{"compound": "(010) orthorhombic HfZrSn surface", "space_group": "#62", "system": "9.6 Å film", "method": "DFT-PBEsol", "workfunction [eV]": 4.20}
{"compound": "tetragonal TiRu3RhAl3", "space_group": "#99", "system": "point defect Mn_Ti, 1 in 4", "method": "MACE-MPA-0 (machine-learned potential)", "substitution energy [eV]": 1.14}
{"compound": "(100) tetragonal SrHg2In2 surface", "space_group": "#139", "system": "6.9 Å film", "method": "DFT-PBEsol", "workfunction [eV]": 3.76}
{"compound": "(110) tetragonal MgSO4 surface", "space_group": "#141", "system": "9.3 Å film", "method": "DFT-PBEsol", "γ_surf [J m⁻²]": 0.44}
{"compound": "trigonal Ag5Cu", "space_group": "#164", "method": "EAM (force field)", "stiffness matrix element C44 [GPa]": 28.22, "νH": 0.363, "longitudinal acoustic velocity (polycrystalline average) [km/s]": 3.885, "transverse wave speed cT in a polycrystalline solid [km/s]": 1.802, "θD from elastic constants [K]": 237.8}
{"compound": "ordered VSnS1.5Se2.5", "system": "point defect Vac_Se^× (site 1 of 5) in a sheet, 36-atom cell, from the pure elements", "method": "SevenNet-0 (machine-learned potential)", "defect formation enthalpy ΔHf [eV]": 0.50}
{"compound": "NiBiTe", "space_group": "Pmn21", "method": "MACE-MPA-0 (machine-learned potential)", "GH [GPa]": 31.12, "Hill-averaged Young's modulus [GPa]": 81.31, "νH": 0.307, "longitudinal acoustic velocity (polycrystalline average) [km/s]": 3.479, "transverse wave speed cT in a polycrystalline solid [km/s]": 1.837, "θD from elastic constants [K]": 212.8}
{"compound": "tetragonal BaLaMn2S5", "space_group": "#123", "system": "point defect V_La^×, 36-atom cell, from the pure elements", "method": "DFT-HSE06", "remark": "not the ground state; doubtful: it includes the strain energy of another functional's geometry", "defect formation enthalpy ΔHf [eV]": 9.43}
{"compound": "(100) tetragonal InSnBi surface", "space_group": "#107", "system": "3.6 Å film", "method": "r2SCAN+SOC", "mean density of states in a window of roughly ±0.2 eV centred on EF [states/eV per atom]": 0.568}
{"compound": "triclinic InGa6Sb7", "space_group": "#1", "system": "point defect V_Ga^× (site 3 of 6), 28-atom cell, from the pure elements", "method": "PET-OMat-S (machine-learned potential)", "defect formation enthalpy ΔHf [eV]": 1.89}
{"compound": "TiCr2", "space_group": "Fd-3m", "method": "DFT-HSE06", "mean density of states in a window of roughly ±0.4 eV centred on EF [states/eV per atom]": 0.382}
{"compound": "(100) orthorhombic IrIn3 surface", "space_group": "#62", "system": "11.2 Å film", "method": "DFT-HSE06", "workfunction [eV]": 4.31}
{"compound": "super-Cmcm InSb", "system": "point defect Cu_In (site 2 of 2), 1 in 12", "method": "DFT-r2SCAN", "remark": "doubtful: the cells may differ in a second way, such as a distortion that only some of them made, so their differences needn't come from the stated change", "mean density of states in a window of roughly ±0.4 eV centred on EF [states/eV per atom]": 0.377}
{"compound": "hcp Sn", "space_group": "P63/mmc", "system": "(10-11) surface, 10.2 Å film", "method": "DFT-PBEsol", "mean density of states in a window of roughly ±0.2 eV centred on EF [states/eV per atom]": 0.632}
{"compound": "L12 TiPd3", "space_group": "Pm-3m", "system": "Sc substituting for Ti, 25% Sc", "method": "PBEsol+DMFT", "maximum PM-phase persistent d-shell moment [μB]": 0.076, "largest instantaneous d-electron local moment [μB]": 1.599}
{"compound": "Y2Cu4Al3Ga", "space_group": "Amm2", "method": "DFT-PBEsol", "remark": "doubtful: the cell and its end members may not have kept one structure", "YCu2Ga2–YCu2Al2 mixing energy (I4/mmm endmembers as reference) [meV/atom]": -9.805}
{"compound": "SbAs3N4O4", "space_group": "P1", "method": "DFT (LDA)", "remark": "doubtful: it includes the strain energy of another functional's geometry", "SbNO–AsNO mixing energy (Cc endmembers as reference) [meV/atom]": -0.029}
{"compound": "RbBr2Cl", "space_group": "P-1", "system": "I substituting for Br (4-fold site), 1 in 12", "method": "DFT-HSE06", "calculated largest gap near EF [eV]": 3.179, "calculated energy gap between occupied and unoccupied states [eV]": 3.179}
{"compound": "InGa3Te2Se2", "space_group": "Cm", "method": "rev-vdW-DF2", "mean atomic volume [Å^3/atom]": 29.2}
{"compound": "monoclinic TaNb2MoGe8", "space_group": "#6", "system": "point defect Al_Ge (site 1 of 8), 1 in 16", "method": "DFT-r2SCAN", "mean density of states in a window of roughly ±0.4 eV centred on EF [states/eV per atom]": 0.493}
{"compound": "cubic Cu3SbS4", "space_group": "#215", "system": "point defect As_S, 6.25% As", "method": "DFT-r2SCAN", "mean density of states in a window of roughly ±0.4 eV centred on EF [states/eV per atom]": 0.359}
{"compound": "HfZrVS6", "space_group": "R3", "system": "sheet, 1 layer", "method": "HSE06+D3(BJ)", "E_vac − E_VBM [eV]": 6.73}
{"compound": "monoclinic ordered In0.25Ga0.75P0.75Sb0.25", "space_group": "#6", "method": "DFT-r2SCAN", "cell parameter a [Å]": 7.031, "lattice parameter b [Å]": 4.056, "cell length c [Å]": 7.049}
{"compound": "(110) orthorhombic Rb2Ni3S4 surface", "space_group": "#69", "system": "5.0 Å film", "method": "DFT-r2SCAN", "remark": "doubtful: the gap is so narrow that the bands may be crossed or inverted", "calculated lowest direct band-gap energy E_dir [eV]": 0.126}